Simulation summary

Task: estimate the HISS result for the (010) surface of NaO (Immm) (4.8 Å film).
Answer: ionization potential 5.20 eV

Task: estimate the HSE result for the (010) face of CuHgSI (Pna2_1) (t_film = 8.3 Å).
Answer: ionization potential 6.00 eV

Q: What does r²SCAN give for the (100) face of LaTiAlGe2 (I-4m2) (t_film = 4.1 Å)?
A: The ionization potential is 4.47 eV.

Q: What does EV93 give for the (110) face of Pb4SnS5 (I4/m) (t_film = 19.7 Å)?
A: The ionization potential is 3.57 eV.

Q: What does r²SCAN give for the (0001) face of hexagonal LaH3O3 (t_film = 3.8 Å)?
A: The ionization potential is 6.18 eV.

Task: estimate the optB88-vdW result for the (100) face of NaBaAgSnSe4 (I-4) (t_film = 3.7 Å).
Answer: ionization potential 5.93 eV

Task: estimate the LAK result for the (001) face of Li9BiSb2 (Immm) (t_film = 20.8 Å).
Answer: ionization potential 3.76 eV

Task: estimate the r²SCAN result for the (100) face of orthorhombic inverse perovskite Sr3SiO (t_film = 10.6 Å).
Answer: ionization potential 1.89 eV

Q: What does HSE give for the (010) face of ScGaN2 (Cm) (t_film = 6.7 Å)?
A: The ionization potential is 4.84 eV.

Task: estimate the DFT-LDA result for a sheet of HfZrS2Se2 (P21/m) (1 layer).
Answer: ionization potential 6.03 eV

Task: estimate the r²SCAN result for the (100) face of La2FeAlO6 (I4/m) (t_film = 8.1 Å) (remark: not the ground state).
Answer: ionization potential 5.31 eV

Q: What does r²SCAN give for the (010) surface of VTaO4 (P21/c) (7.0 Å film)?
A: The ionization potential is 5.77 eV.

Q: What does DFT-LDA give for the (11-20) face of Cs2Rb2HgBi2 (R-3m) (t_film = 6.4 Å)?
A: The ionization potential is 2.41 eV.

Q: What does HSE give for the (010) face of HgZnS2 (Cm) (t_film = 5.9 Å)?
A: The ionization potential is 6.38 eV.

Q: What does r2SCAN+D3(BJ)-ATM give for the (11-20) face of Cd3HgZnS5 (R3m) (t_film = 4.1 Å)?
A: The ionization potential is 6.12 eV.

Task: estimate the r²SCAN result for the (10-10) surface of Cs2SnCl6 (P-3m1) (12.5 Å film).
Answer: ionization potential 6.56 eV